Computed values

DFT-r2SCAN predicts that MgRu2Sn (space group Fm-3m) has a Ru-site μ_spin magnitude (incl. SOC) of 0.24 μ_B and a total spin mag. moment incl. SO coupling of 0.49 μB per formula unit. DFT-r2SCAN gives Tb2Mg (space group I4/mmm) a reflectance at 450 nm of 61 %, a reflectance at 550 nm of 58 %, a reflectance at 633 nm of 53 % and a reflectance at 650 nm of 53 %.